binary-encounter-Bethe (BEB) theory on Hartree-Fock orbitals with an ωB97M-V threshold run on gaseous Nb(O)Me3, name: trimethyloxoniobium (remark: not checked against measurements; Hartree-Fock's electronic state may differ from DFT's) finished: total electron-impact ionization cross section at 100 eV = 14.4 Å², total electron-impact ionization cross section at 200 eV = 11.5 Å², total electron-impact ionization cross section at 500 eV = 6.84 Å², total electron-impact ionization cross section at 1000 eV = 4.16 Å²